Crystal; Symmetry; System; Theory; Remark; Result
CuNbO5C; P-3; -; r2SCAN+rVV10; -; E_f -1.81 eV atom⁻¹
β′-arsenic tritelluride; -; -; r2SCAN+D4; -; "shear elastic modulus 18 GPa; Young modulus 44 GPa"
AlPtLa; P-6m2; -; r2SCAN; -; theoretical VBM–CBM gap 0.00 eV
Be3HgO4; Cm; -; r2SCAN+rVV10; -; magnetic moment 0.00 Bohr magnetons per atom
CdCuPd4Ni4; P4/mmm; -; r2SCAN; the magnetic order is undecided; "largest atomic magnetic moment 0.90 Bohr magnetons; magnetisation μ_0M 0.33 T; absolute value of the spin polarization at E_F 50 %; energetic preference for ferromagnetism over the lowest-lying alternative ordering 0.7 meV per magnetic atom"
GeV2S7; P1; -; r2SCAN+rVV10; the magnetic order is undecided; magnetic moment 0.07 Bohr magnetons per atom
HfCrBaO6; P21/m; -; r2SCAN; -; V/N 17.2 Å³/atom
FeCsO2; I-42d; -; r2SCAN; -; magnetic moment 0.00 Bohr magnetons per atom
Ir3CoFe4; Im-3m; -; r2SCAN; -; "largest atomic magnetic moment 3.31 Bohr magnetons; magnetisation μ_0M 1.96 T; absolute value of the spin polarization at E_F 78 %; energetic preference for ferromagnetism over the lowest-lying alternative ordering 41 meV per magnetic atom"
Ni4Ta2Ca; I4/mmm; -; r2SCAN; the magnetic order is undecided; magnetic moment 0.05 Bohr magnetons per atom
Os2FeSi; Fm-3m; -; r2SCAN; -; E_f -0.16 eV atom⁻¹
TaCr2Al; Fm-3m; -; r2SCAN; -; magnetic moment 1.00 Bohr magnetons per atom
Cu3SrO4; Pm-3n; -; r2SCAN+U; -; energy of the lowest non-altermagnetic order relative to the lowest altermagnetic order -17.6 meV per magnetic atom
Mg3Be4As4Se; R-3m; -; r2SCAN+rVV10; -; "density 4.09 g cm⁻³; energy relative to competing phases 2 meV atom⁻¹; crystal binding energy relative to isolated atoms 3.61 eV atom⁻¹"
Fe4Ga3Ge; Im-3m; -; revTPSS; -; "density 9.13 g cm⁻³; DOS at the Fermi level 0.92 per eV per atom"
PbCa2Te3; I4/mmm; -; r2SCAN+rVV10; -; V/N 32.9 Å³/atom
In4BaNa15O9F11; Cm; -; r2SCAN; -; V/N 12.7 Å³/atom
InAgGe2As4; I-4; start: HSE06; G0W0 from HSE06 with spin-orbit coupling; -; "energy margin of the topological classification (G0W0) 0.04 eV; E_inv (G0W0, negative for inverted bands) -0.04 eV"
SrIn2WTe6; P1; -; r2SCAN; -; E_f -0.64 eV atom⁻¹
LaYO3; Cm; (401) surface; r2SCAN; -; surface formation energy 1.03 J m-2
SnLa2O5; P21/c; -; r2SCAN+rVV10; -; E_f -3.12 eV atom⁻¹
LiLuN3O9Cl; P1; -; derived from DFT (r2SCAN); -; energy gap E_g of the r²SCAN calculation used as input to G₀W₀ 4.39 eV
AlHfVO6; P312; -; r2SCAN; -; theoretical VBM–CBM gap 1.51 eV
Ge2WO5; P-1; -; r2SCAN; -; E_f -1.76 eV atom⁻¹